With r2SCAN with the gap of HSE06, with independent particles, we obtain for CuGa3P2Se2 [P-4m2] a highest principal refractive index at 1550 nm of 2.97.

Calculations on AgHgSF [Pmma, no. 51] with r2SCAN with the gap of HSE06, with independent particles yield a highest principal refractive index at 1550 nm of 2.39.

Calculations on AgCuHgSiSe₄ [I4̄, no. 82] with r2SCAN with the gap of HSE06, with independent particles yield a highest principal refractive index at 1550 nm of 3.06.

With r2SCAN+rVV10 with the gap of HSE06, with independent particles, we obtain for Cd2Si2AsP3 [C2] a highest principal refractive index at 1550 nm of 3.14.

With r2SCAN+rVV10 with the gap of HSE06, with independent particles, we obtain for AgMgGaSe3 [Cm] a highest principal refractive index at 1550 nm of 2.51.

With r2SCAN with the gap of HSE06, with independent particles, we obtain for ordered In₀.₂₅Ga₀.₇₅N [P4̄3m, no. 215] a highest principal refractive index at 1550 nm of 2.36.

Calculations on Zn3Al2S6 [R3] with r2SCAN with the gap of HSE06, with independent particles yield a highest principal refractive index at 1550 nm of 2.24.

Calculations on ordered ZnTe₀.₁₂₅S₀.₈₇₅ [F4̄3m, no. 216] with r2SCAN with the gap of HSE06, with independent particles yield a highest principal refractive index at 1550 nm of 2.37.

With r2SCAN with the gap of HSE06, with independent particles, we obtain for ScInTe₃ [Cmc2₁, no. 36] a highest principal refractive index at 1550 nm of 3.25.

Calculations on CuPt-ordered Ga₀.₅Al₀.₅As with r2SCAN with the gap of HSE06, with independent particles yield a highest principal refractive index at 1550 nm of 3.08.

With r2SCAN+rVV10 with the gap of HSE06, with independent particles, we obtain for AgHgSBr [Pmma, no. 51] a highest principal refractive index at 1550 nm of 2.38.

With r2SCAN with the gap of HSE06, with independent particles, we obtain for chalcopyrite lithium gallium telluride a highest principal refractive index at 1550 nm of 2.64.

Calculations on CdGa₄P₄S [Cm, no. 8] with r2SCAN with the gap of HSE06, with independent particles yield a highest principal refractive index at 1550 nm of 2.92.